Simulation summary

Within PBEsol+DMFT at 600 K, paramagnetic, NaFePdF6 (space group R3) (double counting: following, kelvin: 600) is found to have a band gap of the paramagnetic state from DMFT of 4.1 eV, a largest PM-state long-lived site magnetic moment along one axis calculated with DMFT of 4.8 Bohr magnetons and a highest DMFT-calculated instantaneous local moment along the quantization axis of 4.84 Bohr magnetons.